Simulation summary

Co3RuGeSi3 [R3] was studied in DFT (PBEsol), where its transverse speed of sound in a polycrystal equals 3.628 km/s and its elastic Debye temperature equals 533.8 K.
Within r2SCAN meta-GGA, ordered Cs₁.₅Rb₀.₅S [P4̄m2, tetragonal] (at 0.5 gigapascals) is found to have a volume of 42.6 Å³/atom.
Within r2SCAN meta-GGA, CaFe₄MgO₆ [C2/m, monoclinic] (remark: doubtful: the cell is unstable against strain in DFT) is found to have a bulk modulus of 156 GPa.
Within PET-OMAD-S (machine-learned potential), ordered Cd₀.₅Hg₀.₂₅Zn₀.₂₅S [Amm2, orthorhombic] is found to have a bulk modulus of 62 GPa.
AuClRb₂ [P4/mmm, tetragonal] was studied in BEEF-vdW, where its electron effective mass equals 0.41 m_e.
Within r2SCAN+SOC, Au₂LaZn₃ [P6/mmm, hexagonal] is found to have a volume of 19.1 Å³/atom.
Al₃Ru₄W [I4/mmm, tetragonal] was studied in HSE06 hybrid DFT, where its volume equals 13.5 Å³/atom.
ScCuMnGe2 [I-4m2] was studied in PET-OMat-S (machine-learned potential), where its elastic constant C44 equals 39.86 GPa, its Poisson's ratio (Hill average) equals 0.344, its longitudinal speed of sound in a polycrystal equals 4.892 km/s, its transverse speed of sound in a polycrystal equals 2.387 km/s and its elastic Debye temperature equals 315.2 K.
B₃V [R3̄m, rhombohedral] was studied in r2SCAN meta-GGA, where its density of states within about 0.2 eV of the Fermi level equals 0.335 states/eV per atom.
Mo₃S₂Se₄ [P3̄m1, trigonal] was studied in PBEsol+DMFT, where its largest lasting moment of a d shell in the paramagnet equals 0.092 μB, its largest instantaneous moment of a d shell equals 1.790 μB and its mass enhancement of the quasiparticles equals 1.112.
Within DFT (PBEsol), Ge₂HfLaNi₂ [P3̄m1, trigonal] is found to have a formation energy of -0.80 eV/atom.
AlBiSe₂ [C2/c, monoclinic] (lattice parameters set to AlBiS₂ values) was studied in HSE06 hybrid DFT, where its calculated band gap equals 0.00 eV.
Within HISS, Pt₄Zn [I4/m, tetragonal] is found to have a calculated band gap of 0.00 eV.
ordered In₀.₂Al₀.₈P₀.₈As₀.₂ [R3m, rhombohedral] (+1% [11̄00] uniaxial strain) was studied in DFT (PBEsol), where its static dielectric constant equals 11.3.
Within PET-MAD-S 1.6+D3(BJ) (machine-learned potential), AgCs₂F₆Rh [Fm3̄m, cubic] is found to have a shear modulus (Hill average) of 16.37 GPa, a Young's modulus (Hill average) of 44.69 GPa, an elastic constant C11 of 74.66 GPa, an elastic constant C12 of 45.61 GPa, an elastic constant C44 of 17.72 GPa and a Poisson's ratio (Hill average) of 0.365.
Cs₂H₂Pd [I4/mmm, tetragonal] was studied in DFT (PBEsol), where its elastic constant C44 equals -0.33 GPa.